crystal	case	theory	mean length of its Si-Si bonds to the surface (before the kick) [Å]
F-covered Si(111) with one F adsorbed on each first-layer Si atom	recoil ejection of Si from the surface, out-of-plane outward kick to Si, surface bonds 4 Si-Si, 2.36 Å below the highest atom, 1.15 nm² cell, T 0 K	DFT (r2SCAN)	2.34